Simulation summary

## tetragonal Fe2 Ni1 O4 (space group P4_122), (110) facet
r2SCAN+rVV10 results
remark: about 0.5 eV more on a face of like energy
semilocal ionisation energy: 5.44 eV
semilocal electron affinity: 4.39 eV

## tetragonal Ag1 Ga1 Se3 Zn1 (space group I-42d), (110) facet
r2SCAN+rVV10 results
semilocal ionisation energy: 5.69 eV
semilocal electron affinity: 4.64 eV

## tetragonal As1 O4 Pr1 (space group I4_1/a), (001) facet
DFT (r2SCAN) results
remark: 4f levels left out
semilocal ionisation energy: 7.52 eV
semilocal electron affinity: 2.41 eV

## tetragonal Cd3 O5 Si1 (space group P4/nmm), (101) facet, atoms: as cut, against: InP
DFT (r2SCAN) results
semilocal ionisation energy: 5.61 eV
semilocal electron affinity: 4.05 eV
barrier for electrons from InP without a hybrid: 0.29 eV
barrier for holes from InP without a hybrid: 0.24 eV
limiting barrier from InP without a hybrid: 0.24 eV

## monoclinic Ca2 Ge3 O8 (space group C2/m), (31-1) facet
DFT (r2SCAN) results
semilocal ionisation energy: 7.11 eV
semilocal electron affinity: 3.22 eV

## cubic pyrochlore Ca2Ta2O7, (110) facet
r2SCAN+rVV10 results
remark: a learned potential puts a cut that couldn't be used 0.35 J/m² lower
semilocal ionisation energy: 3.93 eV
semilocal electron affinity: 1.16 eV

## fergusonite TbNbO4, (130) facet
r2SCAN+rVV10 results
remark: about 1.1 eV less on a face of like energy; 4f levels left out
semilocal ionisation energy: 8.12 eV
semilocal electron affinity: 3.99 eV

## tetragonal Ba1 N1 Nb1 O2 (space group P4/mmm), (201) facet, atoms: as cut
r2SCAN+rVV10 results
semilocal ionisation energy: 3.28 eV
semilocal electron affinity: 3.07 eV